Calculated properties

ordered Hg0.4Zn0.6Te in R3m, #160, (11-20) facet, 8.8 Å film by PBEsol → ionization potential 5.09 eV
Cu2CdGeSTe3 in Cm, #8, (010) facet, 4.2 Å film by HSE06 → ionization potential 5.75 eV
ordered In0.5Ga0.5P0.25Sb0.75 in P3m1, #156, (11-20) facet, 6.5 Å film by HSE06 → ionization potential 5.33 eV
ordered In0.25Al0.75P in Cm, #8, (010) facet, 9.8 Å film by mBEEF → ionization potential 6.06 eV